Q: What does PW6B95-D3(BJ)//ωB97X-D3(BJ) give for the reactant complex of the gas-phase reaction Ru(tmm)(CO)2 + Si(CH3)(OSiH3)3 → Ru(Si(OSiH3)3)(CH3)(tmm)(CO)2 (singlet; second reactant: a molecular model of a methyl; surface modeled: a low-k organosilicate; tmm: trimethylenemethane) (remark: not checked against measurements)?
A: The enthalpy at 298 K relative to the separated reactants is -123.6 kJ/mol.

Task: estimate the PW6B95-D3(BJ)//ωB97X-D3(BJ) result for the reactant complex of the gas-phase protolysis Al(C2H5)3 + CH3OH → Al(C2H5)2(CH3O) + C2H6 (singlet) (remark: not checked against measurements).
Answer: enthalpy at 298 K relative to the separated reactants -81.6 kJ/mol

Task: estimate the ωB97M-V//ωB97X-D3(BJ) result for the initial complex formed between WOF4 and SiCl2 in the gas phase en route to the insertion product WO(SiCl2F)F3 (in the singlet electronic state) (remark: not checked against measurements).
Answer: enthalpy at 298 K relative to the separated reactants -41.0 kJ/mol

Task: estimate the PBE0-D3(BJ)//ωB97X-D3(BJ) result for an intermediate in the addition WOCl4(g) + BCl3(g) → W(BCl2O)Cl5(g) (singlet, with both the reactant and the product bonds) (remark: not checked against measurements).
Answer: enthalpy at 298 K relative to the separated reactants 1.1 kJ/mol